First-principles data

Formula; Method; Shortest bond from adsorbate C to surface Cu [Å]; Shortest bond from adsorbate C to surface Al [Å]; Shortest bond from adsorbate O to surface Al [Å]; Shortest bond from adsorbate N to surface Al [Å]; Longest C-C bond length within the adsorbate [Å]; C-O bond length within the adsorbate [Å]
CH3N(CH3)CH2C(CH3)O adsorbed on Al/Cu-terminated θ-CuAl2(101); rev-vdW-DF2; 2.01; 2.51; 1.87; 2.08; 1.52; 1.50